r2SCAN gives HfTaFe2 (P4/mmm) a mean Bader basin volume (Hf) of 13.9 Å³, a mean Bader basin volume (Ta) of 14.8 Å³ and a mean Bader basin volume (Fe) of 15.4 Å³.
r2SCAN predicts that Ag2Sn2Bi (P4/mbm) has a volume of 24.0 Å³ per atom.